Rh + Pb system (two neutral atoms in free space), lowest electronic state found, relative to the separate atoms by scalar-relativistic Hartree-Fock (remark: not checked against measurements) => interaction potential at an internuclear distance of 0.4 Å 8248.3 eV, interaction potential at an internuclear distance of 0.45 Å 5763.0 eV, interaction potential at an internuclear distance of 0.5 Å 4153.6 eV, interaction potential at an internuclear distance of 0.6 Å 2317.2 eV, interaction potential at an internuclear distance of 0.7 Å 1343.7 eV, interaction potential at an internuclear distance of 0.8 Å 796.5 eV
W + Re system (two neutral atoms in free space), lowest electronic state found, relative to the separate atoms by scalar-relativistic LDA (remark: not checked against measurements; lacks spin-orbit coupling, which matters here) => interaction potential at an internuclear distance of 1.8 Å -5.216 eV, interaction potential at an internuclear distance of 2 Å -6.788 eV
Si + Sr system (two neutral atoms in free space), lowest electronic state found, relative to the separate atoms by scalar-relativistic CCSD(T) (remark: not checked against measurements) => interaction potential at an internuclear distance of 0.25 Å 6159.4 eV, interaction potential at an internuclear distance of 0.3 Å 4009.3 eV, interaction potential at an internuclear distance of 0.35 Å 2750.4 eV, interaction potential at an internuclear distance of 0.4 Å 1976.9 eV, interaction potential at an internuclear distance of 0.45 Å 1467.0 eV, interaction potential at an internuclear distance of 0.5 Å 1093.4 eV
Cu + Ir system (two neutral atoms in free space), lowest electronic state found, relative to the separate atoms by scalar-relativistic LDA (remark: not checked against measurements; lacks spin-orbit coupling, which matters here) => interaction potential at an internuclear distance of 1.6 Å 5.097 eV, interaction potential at an internuclear distance of 1.8 Å -0.650 eV, interaction potential at an internuclear distance of 2 Å -2.840 eV, interaction potential at an internuclear distance of 2.2 Å -3.355 eV